DFT results

vdW-DF3-opt2 predicts that trigonal Bi4 Cl3 I1 S4 [P3m1, #156] (remark: doubtful: it includes the strain energy of another functional's geometry) has a ΔE_mix vs. P3m1 BiSCl and P3m1 BiSI of 5.382 meV atom⁻¹.